{"compound": "dissociation of adsorbed BH2OC(CH3)(CHC(CH3)(O)) into acac* and BH2* on Co(0001)", "system": "acac: acetylacetonate", "method": "rev-vdW-DF2", "B-O bond length in the transition state (breaking bond) [angstrom]": 2.02, "imaginary frequency of the transition state (magnitude, rigid slab) [cm⁻¹]": 281, "q_Bader(ads) at the TS [e]": -1.22, "ZPE correction to the forward barrier [eV]": -0.04}
{"compound": "decomposition of adsorbed BH2OCH(CH2N(CH3)2)(CH3) to adsorbed 1-dimethylamino-2-propoxide and adsorbed BH2 on Cu(111)", "system": "dmap: 1-dimethylamino-2-propoxide", "method": "rev-vdW-DF2", "B-O bond length in the transition state (breaking bond) [angstrom]": 2.20, "imaginary frequency of the transition state (magnitude, rigid slab) [cm⁻¹]": 279, "q_Bader(ads) at the TS [e]": -0.63, "ZPE correction to the forward barrier [eV]": -0.05}
{"compound": "the reaction BH2OC(CF3)(CHC(CF3)(O))* → hfac* + BH2* on Ir(211)", "system": "hfac: hexafluoroacetylacetonate", "method": "rev-vdW-DF2", "remark": "a lower path, on which other bonds change too, may exist; the barrier may be far too high, as the path may not begin at the reactant's lowest pose; further bonds break past the saddle", "B-O bond length in the transition state (breaking bond) [angstrom]": 1.74, "imaginary frequency of the transition state (magnitude, rigid slab) [cm⁻¹]": 288, "q_Bader(ads) at the TS [e]": -0.50, "ZPE correction to the forward barrier [eV]": -0.08}
{"compound": "the reaction BHOC(CH3)(CHC(CH3)(O))* → acac* + BH* on Ni(111)", "system": "acac: acetylacetonate", "method": "rev-vdW-DF2", "B-O bond length in the transition state (breaking bond) [angstrom]": 2.16, "imaginary frequency of the transition state (magnitude, rigid slab) [cm⁻¹]": 189, "q_Bader(ads) at the TS [e]": -0.75, "ZPE correction to the forward barrier [eV]": -0.06}